Calculated properties

Q: What does r²SCAN+D4 give for an atomically thin sheet of monoclinic In2Po5 [C2/m] (1-layer)?
A: The IP is 4.78 eV.

Task: estimate the PBEsol result for a monoclinic Cu2HfSe2Te(110) slab [C2/m] (slab thickness = 11.5 Å).
Answer: IP 5.27 eV

Q: What does PBEsol give for a tetragonal RbMgBi(100) slab [P4/nmm] (slab thickness = 4.9 Å)?
A: The IP is 2.90 eV.

Task: estimate the vdW-DF-cx result for the (110) surface of SrGeN2 [I-42d] (6.0 Å film).
Answer: IP 3.50 eV